Computed values

| compound | case | theory | remark | IE of occupied level 1, numbered from the top with degenerate levels merged [eV] | IE of occupied level 2, numbered from the top with degenerate levels merged [eV] | IE of occupied level 3, numbered from the top with degenerate levels merged [eV] | IE of occupied level 4, numbered from the top with degenerate levels merged [eV] | IE of occupied level 5, numbered from the top with degenerate levels merged [eV] | IE of occupied level 6, numbered from the top with degenerate levels merged [eV] |
|---|---|---|---|---|---|---|---|---|---|
| gaseous W(CO)5(N2) | name: pentacarbonyl(dinitrogen)tungsten | G0W0@ωB97X-D3(BJ)//ωB97X-D3(BJ) | not checked against measurements | 8.0 | 8.2 | 14.0 | 14.5 | 15.2 | 15.6 |